DD-r2SCANH gives bridgmanite (magnesium metasilicate) a calculated maximum gap around the Fermi energy of 10.08 eV and a calculated ε(lowest unoccupied) − ε(highest occupied) of 10.08 eV. As measured, MgSiO3 (enstatite, Pbca) has a band gap of 8.8 eV (300 K, normal-incidence specular reflectance).

HSE06 gives Sr4Ca6Pd3Ir in P1 a density of states within about 0.4 eV of the Fermi energy of 0.406 states/eV per atom.

PBEsol gives the (10-10) surface of Mg3PdAl3Ge2 in No. 189 (17.5 Å thick) a work function Φ of 3.9 eV.

r2SCAN+D4 predicts that the (100) surface of KLiMgO2 in No. 12 (9.3 Å thick) has an EA of 1.3 eV.